Task: estimate the r2SCAN result for Ga3Cu3SeS5 in P31m, #157.
Answer: volume 17.5 Å³ per atom